We ran DD-PBE0 on HSE06 geometries on Ga-site Cd adjacent to Ga-site Sn in hexagonal gallium nitride (charge +1, spin 1/2, about Cs symmetry, nucleus: Ga with 4 N at 1.94 to 1.95 Å, 4.35 Å from the atom with the most spin, mean of 2 alike) and found that its ⁶⁹Ga quadrupole coupling constant is 2.81 MHz and its Voronoi spin population of the atom is 0.000 electrons.